orthorhombic Hf₃TiO₈ [C222]
functional: LDA+U
average electron effective mass: 0.88 mₑ

Hf₂ZrS₂Se₄, 2D slab, +2.25% in-plane uniaxial strain perpendicular to the shortest lattice vector, other dimensions fixed
functional: DFT-PBEsol
remark: doubtful
average electron effective mass: 0.37 mₑ